Computed values

## adsorbate-free Ir(111), C atom (in CO; bonded to O, and to 3 Ir of the surface) of the adsorbed product of the step CoCp(CO)2 → Co(C5H5)(CO)* + CO*, surface concentration Γ = 0.98 nm⁻²
PBEsol ΔSCF on r2SCAN+rVV10 geometries results
remark: its lab check passed, but had no case like this; the product may have lower forms
core-level C 1s binding energy (from the Fermi level, calibrated to one measured line): 285.63 eV

## hydrogen-terminated silicon (110) with one hydrogen atom on each outermost silicon atom, C atom (in C5H9O2; bonded to H and 2 C) of reacted acetylacetone (enol) (turned into C5H9O2 (with H from the slab, on Si)), surface concentration Γ = 0.80 nm⁻²
r2SCAN ΔSCF on r2SCAN+rVV10 geometries results
remark: other products may be lower
core-level C 1s binding energy (from the vacuum level of the adsorbate-free surface, calibrated to one measured line): 288.69 eV